First-principles data

Q: What does DFT-r2SCAN give for the (11-20) facet of Ga₂Al₂P₃As in No. 156 (5.8 Å thick)?
A: The VBM depth below vacuum is 5.86 eV.

Task: estimate the DFT-r2SCAN result for a Cd dopant on an In site (CdIn) (site 1 of 5) in In₅Ga₂P₆As in No. 8 (with 20% cadmium).
Answer: unit-cell edge length a 13.55 Å, lattice constant b 4.070 Å, c lattice constant 12.44 Å, average distance from the dopant site to its 4 nearest neighbors 2.576 Å and volumetric strain based on volume per atom -0.417 %

Task: estimate the revTPSS result for Ag₃AsS₄ in No. 31.
Answer: threshold energy for strong absorption (10 per micrometer) 1.845 eV, reflectivity at 589 nm 27.43 %, n(589 nm) 3.021, extinction coefficient κ (λ = 589 nm) 0.695, n(193 nm) 2.221 and extinction coefficient κ (λ = 193 nm) 1.262

Task: estimate the PBEsol+D3(BJ) result for In2GaAl3Sb6 in Pmm2.
Answer: theoretical widest gap in the density of states around EF 0.358 eV and theoretical ε(lowest unoccupied) − ε(highest occupied) 0.358 eV

Q: What does DFT (LDA) give for an In dopant on an Al site (InAl) in Ca₃Al₃Si₂NbO₁₄ in No. 150 (site fraction 1/6)?
A: The theoretical widest gap in the density of states around EF is 3.711 eV and the theoretical ε(lowest unoccupied) − ε(highest occupied) is 3.711 eV.

Q: What does DFT-PBEsol give for Pd substituting for Ni (site 2 of 2) in CoPt4Ni2Cu in P4mm (25% Pd)?
A: The unit-cell edge length a is 2.693 Å, the c lattice constant is 14.61 Å, the average distance from the dopant site to its 12 nearest neighbors is 2.696 Å and the volumetric strain based on volume per atom is 1.963 %.

Q: What does r2SCAN+rVV10 give for Pb substituting for Al (site 2 of 2) in Ga3AlAs4 in R3m (1 in 6) (remark: doubtful)?
A: The total magnetization of the cell is 0.339 μB and the maximum atom-resolved spin moment is 0.036 μB.

Q: What does WC give for a (10-10) film of Ti2Sn (about 8 Å thick, with Si for the outermost Sn)?
A: The magnetic moment is 0.14 Bohr magnetons per atom.

Task: estimate the DFT-HSE06 result for the (0001) facet of Ta₄Nb₃ in No. 166 (13.2 Å thick).
Answer: theoretical band gap 0.00 eV

Q: What does DFT-r2SCAN give for a Li dopant on a Pd site (LiPd) in Zr₂PdAu₃ in No. 99 (site fraction 1/4)?
A: The unit-cell edge length a is 3.555 Å, the c lattice constant is 8.707 Å, the average distance from the dopant site to its 10 nearest neighbors is 2.868 Å and the volumetric strain based on volume per atom is 0.110 %.

Task: estimate the DFT (LDA) result for As substituting for Se in Pb2SnS2Se in P-3m1 (1 in 4) (remark: doubtful).
Answer: substitutional energy 1.18 eV

Task: estimate the SevenNet-0 (machine-learned potential) result for an Au dopant on a Ga site (AuGa) in chalcopyrite CuGaTe₂ in No. 122 (site fraction 1/8).
Answer: substitutional energy 0.66 eV